Calculated properties

W on Hf's site in HfO2 (Pca21) (in the growth that favours it most, with chemical potentials relative to the elements of 0 eV for W and -5.04 eV for Hf) was studied in r2SCAN with HSE06 band edges (remark: not checked against measurements), where its formation energy with Fermi level at valence band top (charge +2) equals -5.20 eV, its formation energy with Fermi level at valence band top (charge +1) equals -2.24 eV, its formation energy with Fermi level at valence band top (charge 0) equals 1.07 eV, its formation energy with Fermi level at valence band top (charge -1) equals 5.73 eV, its formation energy with Fermi level at valence band top (charge -2) equals 10.73 eV and its formation energy with Fermi level at valence band top (charge -3) equals 15.76 eV.
Within r2SCAN+rVV10 with HSE06 band edges, the fluorine interstitial (F_i) in rhombohedral Sb2Te3 (R-3m) (under the most favourable growth conditions for the dopant, Δμ_F = -3.24 eV relative to the elemental phase) (remark: an unsure finite-size correction; a lower state may be missing; not checked against measurements) is found to have a formation energy with Fermi level at valence band top (charge +1) of 1.25 eV, a formation energy with Fermi level at valence band top (charge -1) of 0.94 eV and a formation energy with Fermi level in mid gap of 0.72 eV.
Within r2SCAN with HSE06 band edges, interstitial Li in Ta3N5 (Cmcm) (with chemical potentials relative to the elements of -1.85 eV for Li) (remark: a lower state may be missing; not checked against measurements) is found to have a formation energy with Fermi level at valence band top (charge +1) of -1.33 eV and a formation energy with Fermi level in mid gap of -0.20 eV.
Within HSE06 hybrid DFT, the boron interstitial (B_i) in zinc-blende AlP (μi = μi(pure element) for every species) (remark: a lower state may be missing; not checked against measurements) is found to have a formation energy with Fermi level at valence band top (charge -1) of 6.77 eV.